Calculations on cubic lithium arsenide in Fm-3m with GW (G0W0 from PBE) yield a computed band gap of 1.86 eV.
Calculations on rhombohedral Cs2FCl in R-3m (+2.4% biaxial strain in the (0001) plane, other dimensions held) with GGA-PBEsol yield an energy relative to the unstrained cell of 4.364 meV/atom and a mean in-plane stress, positive in tension of 0.867 GPa.
Calculations on a two-dimensional structure of SnZn3S2Se2 with GGA-PBE (remark: doubtful) yield an electron affinity of 4.20 eV.
With LDA, we obtain for Ge2Si3 in R3m (+1% biaxial strain in the (0001) plane) (remark: doubtful) a mean electron mass of 0.29 electron masses.
Calculations on xenotime yttrium phosphate (+4.5% shear strain between [100] and [001]) with r²SCAN yield a lowest optical phonon at the zone centre (negative if imaginary) of 114.8 cm⁻¹.
Calculations on Sn3SeTe2 in P-3m1 (+2.4% biaxial strain in the (0001) plane, other dimensions held) with PET-OMAD-S (machine-learned potential) (remark: without LO-TO splitting) yield a top optical phonon of 126 cm⁻¹.
With revPBE+D3(BJ), we obtain for Cd2SSe in Cm (Cm order with 50% unlike pairs) an energy of formation of -0.59 eV per atom.
Calculations on orthorhombic bismuth arsenate in Cmmm with SevenNet-l3i5 (machine-learned potential) yield a bulk modulus of 150 GPa.
As measured, Cu (Fm-3m) has a longitudinal speed of sound of 4700 m/s, or 4.7 km/s (typical value), a transverse speed of sound of 2.27 km/s (approximate) and a Debye temperature of 343 K (fcc). With SevenNet-l3i5 (machine-learned potential), we obtain for Cu in Fm-3m a longitudinal speed of sound in a polycrystal of 4.832 km/s, a transverse speed of sound in a polycrystal of 2.120 km/s and an elastic Debye temperature of 313.1 K.
Calculations on Sb4SeTe5 in P1 (+1% biaxial strain in the (100) plane) with HSE06@PBE yield a computed smallest direct gap of 0.406 eV.
Calculations on CuGaSSe in Cc (-2.4% biaxial strain in the (100) plane) with PET-MAD-S 1.6 (machine-learned potential) yield an energy relative to the unstrained cell of 10.50 meV/atom and a mean in-plane stress, positive in tension of -3.554 GPa.
Calculations on orthorhombic ordered Mg0.5Zn0.5O in Pmn21 (+0.8% biaxial strain in the (001) plane) with GGA-PBE yield a lattice constant a of 3.328 Å, a lattice constant b of 5.719 Å, a lattice constant c of 5.201 Å, a density of 4.083 g/cm³, a mean distance to the nearest neighbour of 1.997 Å and a shortest distance from Mg to its first shell of neighbours of 1.993 Å.
Calculations on CdGe4S5 in I4/mmm with PET-OMat-S (machine-learned potential) (remark: without LO-TO splitting) yield a top optical phonon of 227 cm⁻¹.
With LDA (VWN), we obtain for a two-dimensional structure of iron(II) bromide (+1% biaxial strain in its plane) a density of states within about 0.2 eV of the Fermi level of 0.987 states/eV per atom, a spin polarisation near the Fermi level of -100 % and a largest spin moment on one atom of 3.436 μB.
With PBEsol+SOC, we obtain for orthorhombic LiYAgP2 in Pmmm a density of states within about 0.2 eV of the Fermi level of 0.378 states/eV per atom.
Calculations on rhombohedral ordered GaP0.4As0.4Sb0.2 in R3m (+3% biaxial strain in the (0001) plane) with GGA-PBE yield a strain normal to the (0001) plane of -1.224 %.